Computed values

Calculations on TiNb2MoN4 (P3m1) with DFT-PBEsol yield an elastic modulus C33 of 782.4 GPa, an elastic modulus C44 of 231.9 GPa, a VRH Poisson's ratio of 0.231, a v_L (polycrystal) of 8.857 km s⁻¹, a transverse elastic wave velocity in the polycrystal of 5.240 km s⁻¹ and a θ_D from elastic constants of 798.0 K. With DFT-PBEsol, we obtain for Ag3Mg3Pd2 (P-62m, No. 189) an elastic modulus C33 of 124.3 GPa, an elastic modulus C44 of 33.71 GPa, a VRH Poisson's ratio of 0.338, a v_L (polycrystal) of 4.249 km s⁻¹, a transverse elastic wave velocity in the polycrystal of 2.104 km s⁻¹ and a θ_D from elastic constants of 274.8 K. Calculations on AsN2STi4 (P-6m2, No. 187) with DFT-PBEsol yield an elastic modulus C33 of 362.9 GPa, an elastic modulus C44 of 162.1 GPa, a VRH Poisson's ratio of 0.228, a v_L (polycrystal) of 8.185 km s⁻¹, a transverse elastic wave velocity in the polycrystal of 4.861 km s⁻¹ and a θ_D from elastic constants of 697.4 K. Calculations on Co2Ge2Si (P-3m1, No. 164) with HISS yield an elastic modulus C33 of 343.7 GPa, an elastic modulus C44 of 75.90 GPa, a VRH Poisson's ratio of 0.415, a v_L (polycrystal) of 5.528 km s⁻¹, a transverse elastic wave velocity in the polycrystal of 2.102 km s⁻¹ and a θ_D from elastic constants of 307.6 K. Calculations on CHf3N3Ti (P3m1, No. 156) with DFT-PBEsol yield an elastic modulus C33 of 593.3 GPa, an elastic modulus C44 of 108.1 GPa, a VRH Poisson's ratio of 0.255, a v_L (polycrystal) of 6.300 km s⁻¹, a transverse elastic wave velocity in the polycrystal of 3.612 km s⁻¹ and a θ_D from elastic constants of 534.9 K. Calculations on stannite CdCu2GeSe4 with DFT (r2SCAN) yield an elastic modulus C33 of 80.42 GPa, an elastic modulus C44 of 34.44 GPa, a VRH Poisson's ratio of 0.328, a v_L (polycrystal) of 4.167 km s⁻¹, a transverse elastic wave velocity in the polycrystal of 2.108 km s⁻¹ and a θ_D from elastic constants of 247.0 K. Calculations on CNV2 (P3m1, No. 156) with DFT-PBEsol yield an elastic modulus C33 of 546.9 GPa, an elastic modulus C44 of 216.7 GPa, a VRH Poisson's ratio of 0.255, a v_L (polycrystal) of 9.780 km s⁻¹, a transverse elastic wave velocity in the polycrystal of 5.611 km s⁻¹ and a θ_D from elastic constants of 905.8 K. With hybrid DFT (HSE06), we obtain for Ru2Sb2Y (I4/mmm, No. 139) an elastic modulus C33 of 220.4 GPa, an elastic modulus C44 of 46.03 GPa, a VRH Poisson's ratio of 0.323, a v_L (polycrystal) of 4.930 km s⁻¹, a transverse elastic wave velocity in the polycrystal of 2.524 km s⁻¹ and a θ_D from elastic constants of 306.9 K. Calculations on InAl3N2As2 (P3m1) with DFT-PBEsol yield an elastic modulus C33 of 197.6 GPa, an elastic modulus C44 of 32.16 GPa, a VRH Poisson's ratio of 0.345, an empirically predicted hardness H_V of 5.067 GPa, a v_L (polycrystal) of 5.625 km s⁻¹ and a transverse elastic wave velocity in the polycrystal of 2.738 km s⁻¹. With DFT-PBEsol, we obtain for Cr3Ta4 (I4/mmm, No. 139) an elastic modulus C33 of 355.3 GPa, an elastic modulus C44 of 37.16 GPa, a VRH Poisson's ratio of 0.394, a v_L (polycrystal) of 4.617 km s⁻¹, a transverse elastic wave velocity in the polycrystal of 1.933 km s⁻¹ and a θ_D from elastic constants of 264.9 K. With DFT-PBEsol, we obtain for BaMgZn2Ga2 (P-3m1) an elastic modulus C33 of 83.45 GPa, an elastic modulus C44 of 28.23 GPa, a direction-averaged Drude plasma frequency of 4.489 eV, an intraband plasma energy for polarisation parallel to the basal plane of 4.738 eV, a Drude ħω_p (c-axis component) of 3.941 eV and a bulk resistivity × MFP, directional mean of 15.95 10⁻¹⁶ Ω m². Calculations on F6SnZn (P312, No. 149) with DFT-PBEsol yield an elastic modulus C33 of 105.6 GPa, an elastic modulus C44 of 39.77 GPa, a VRH Poisson's ratio of 0.261, a v_L (polycrystal) of 4.240 km s⁻¹, a transverse elastic wave velocity in the polycrystal of 2.413 km s⁻¹ and a θ_D from elastic constants of 341.0 K. Calculations on C2GeNb4Si (P-6m2, No. 187) with DFT-PBEsol yield an elastic modulus C33 of 299.1 GPa, an elastic modulus C44 of 182.8 GPa, a VRH Poisson's ratio of 0.285, a v_L (polycrystal) of 6.900 km s⁻¹, a transverse elastic wave velocity in the polycrystal of 3.780 km s⁻¹ and a θ_D from elastic constants of 522.5 K. Calculations on GeInN2V4 (P-6m2, No. 187) with DFT-PBEsol yield an elastic modulus C33 of 301.2 GPa, an elastic modulus C44 of 118.9 GPa, a VRH Poisson's ratio of 0.286, a v_L (polycrystal) of 6.582 km s⁻¹, a transverse elastic wave velocity in the polycrystal of 3.604 km s⁻¹ and a θ_D from elastic constants of 521.6 K. With DFT-PBEsol, we obtain for BaBiGa (P3m1, No. 156) an elastic modulus C33 of 44.78 GPa, an elastic modulus C44 of 29.42 GPa, a VRH Poisson's ratio of 0.271, a v_L (polycrystal) of 2.954 km s⁻¹, a transverse elastic wave velocity in the polycrystal of 1.655 km s⁻¹ and a θ_D from elastic constants of 171.7 K. Calculations on Ni2Si2Zr (I4/mmm, No. 139) (at 5 GPa) with DFT-PBEsol yield an elastic modulus C33 of 322.9 GPa, an elastic modulus C44 of 112.7 GPa, a VRH Poisson's ratio of 0.301, a v_L (polycrystal) of 7.042 km s⁻¹, a transverse elastic wave velocity in the polycrystal of 3.756 km s⁻¹ and a θ_D from elastic constants of 530.2 K. Calculations on CaLaLuZn (I4/mmm, No. 139) with DFT-PBEsol yield an elastic modulus C33 of 46.04 GPa, an elastic modulus C44 of 25.46 GPa, a VRH Poisson's ratio of 0.234, a v_L (polycrystal) of 3.265 km s⁻¹, a transverse elastic wave velocity in the polycrystal of 1.924 km s⁻¹ and a θ_D from elastic constants of 206.0 K. With DFT (r2SCAN), we obtain for famatinite-type As4GaIn3 an elastic modulus C33 of 88.73 GPa, an elastic modulus C44 of 42.84 GPa, a VRH Poisson's ratio of 0.272, an empirically predicted hardness H_V of 4.910 GPa, a v_L (polycrystal) of 4.348 km s⁻¹ and a transverse elastic wave velocity in the polycrystal of 2.432 km s⁻¹. Calculations on Be2CdMgSe4 (I-4, No. 82) with DFT-PBEsol yield an elastic modulus C33 of 75.34 GPa, an elastic modulus C44 of 38.07 GPa, a VRH Poisson's ratio of 0.305, a v_L (polycrystal) of 4.673 km s⁻¹, a transverse elastic wave velocity in the polycrystal of 2.475 km s⁻¹ and a θ_D from elastic constants of 297.1 K. With DFT-PBEsol, we obtain for MoNb3Ta4 (P4/mmm, No. 123) an elastic modulus C33 of 294.6 GPa, an elastic modulus C44 of 47.24 GPa, a VRH Poisson's ratio of 0.380, a v_L (polycrystal) of 4.578 km s⁻¹, a transverse elastic wave velocity in the polycrystal of 2.012 km s⁻¹ and a θ_D from elastic constants of 261.8 K. With HSEsol, we obtain for BaCaZn2Al2 (P-3m1) an elastic modulus C33 of 78.69 GPa, an elastic modulus C44 of 24.54 GPa, a VRH Poisson's ratio of 0.200, a v_L (polycrystal) of 4.708 km s⁻¹, a transverse elastic wave velocity in the polycrystal of 2.884 km s⁻¹ and a θ_D from elastic constants of 325.2 K. Calculations on CrTa5 (P4/mmm, No. 123) with DFT-PBEsol yield an elastic modulus C33 of 293.8 GPa, an elastic modulus C44 of 34.12 GPa, a VRH Poisson's ratio of 0.391, a v_L (polycrystal) of 4.189 km s⁻¹, a transverse elastic wave velocity in the polycrystal of 1.772 km s⁻¹ and a θ_D from elastic constants of 233.8 K. With DFT-PBEsol, we obtain for AgCa2Cl6Li (R3, No. 146) an elastic modulus C33 of 45.18 GPa, an elastic modulus C44 of 11.16 GPa, a VRH Poisson's ratio of 0.365, a v_L (polycrystal) of 4.065 km s⁻¹, a transverse elastic wave velocity in the polycrystal of 1.874 km s⁻¹ and a θ_D from elastic constants of 218.8 K. Calculations on Al4AsSb3 (P3m1, No. 156) with DFT-PBEsol yield an elastic modulus C33 of 117.7 GPa, an elastic modulus C44 of 23.65 GPa, a VRH Poisson's ratio of 0.278, an empirically predicted hardness H_V of 4.466 GPa, a v_L (polycrystal) of 4.839 km s⁻¹ and a transverse elastic wave velocity in the polycrystal of 2.682 km s⁻¹. With HISS, we obtain for K2Li2SeTe (P4mm, No. 99) an elastic modulus C33 of 36.49 GPa, an elastic modulus C44 of 12.81 GPa, a VRH Poisson's ratio of 0.241, a v_L (polycrystal) of 3.764 km s⁻¹, a transverse elastic wave velocity in the polycrystal of 2.199 km s⁻¹ and a θ_D from elastic constants of 241.6 K. With DFT-PBEsol, we obtain for CsYCdI6 (P312) an elastic modulus C33 of 9.80 GPa, an elastic modulus C44 of 3.88 GPa, a VRH Poisson's ratio of 0.350, a v_L (polycrystal) of 1.877 km s⁻¹, a transverse elastic wave velocity in the polycrystal of 0.902 km s⁻¹ and a θ_D from elastic constants of 82.73 K. With rVV10, we obtain for Bi2In2Te5 (P-3m1, No. 164) an elastic modulus C33 of 46.24 GPa, an elastic modulus C44 of 13.41 GPa and a VRH Poisson's ratio of 0.344. Calculations on LuRhAu2 (P4/mmm) with DFT-PBEsol yield an elastic modulus C33 of 226.1 GPa, an elastic modulus C44 of 92.83 GPa, a VRH Poisson's ratio of 0.338, a v_L (polycrystal) of 3.861 km s⁻¹, a transverse elastic wave velocity in the polycrystal of 1.912 km s⁻¹ and a θ_D from elastic constants of 248.2 K. Calculations on Pd2SbSiSr (I4mm, No. 107) with DFT-PBEsol yield an elastic modulus C33 of 134.7 GPa, an elastic modulus C44 of 36.01 GPa, a VRH Poisson's ratio of 0.332, a v_L (polycrystal) of 4.319 km s⁻¹, a transverse elastic wave velocity in the polycrystal of 2.164 km s⁻¹ and a θ_D from elastic constants of 264.6 K. With DFT-PBEsol, we obtain for Sc4ZrO4 (I4/m) an elastic modulus C33 of 312.6 GPa, an elastic modulus C44 of 85.34 GPa, a VRH Poisson's ratio of 0.272, a v_L (polycrystal) of 7.658 km s⁻¹, a transverse elastic wave velocity in the polycrystal of 4.285 km s⁻¹ and a θ_D from elastic constants of 617.4 K. With rVV10, we obtain for BiNi4P3Te4 (P3m1, No. 156) an elastic modulus C33 of 56.17 GPa, an elastic modulus C44 of 8.05 GPa, an ω_max(Γ) of the simulation cell of 273.6 cm⁻¹, a ΔH_mix relative to NiPTe (P3m1) and NiBiTe (P3m1) of 3.419 meV/atom, a VRH Poisson's ratio of 0.364 and a v_L (polycrystal) of 3.074 km s⁻¹. With BEEF-vdW, we obtain for Co2In2Sr (I4/mmm, No. 139) an elastic modulus C33 of 106.0 GPa, an elastic modulus C44 of 36.16 GPa, a VRH Poisson's ratio of 0.304, a v_L (polycrystal) of 3.981 km s⁻¹, a transverse elastic wave velocity in the polycrystal of 2.113 km s⁻¹ and a θ_D from elastic constants of 253.5 K.